First-principles data

Q: What does r2SCAN+rVV10 give for a short-circuited TiN(111)/Hf0.5Zr0.5O2(001)/TiN(111) capacitor with a polar Pca2_1 film and Ti-terminated electrodes (8 cation planes thick, ordered alloy, rock-salt TiN strained to fit the film, abrupt single-domain model, polarization counted from cubic fluorite, polarized from bottom to top, with one added H atom in the bottom electrode, one per 79 Å², neutral cell, planes counted from the interface that the polarization points away from) (remark: not checked against measurements; the film became distorted at an interface)?
A: The LDOS at EF (cation plane 7) is 0.059 per eV per cation and the LDOS at EF (cation plane 8) is 0.32 per eV per cation.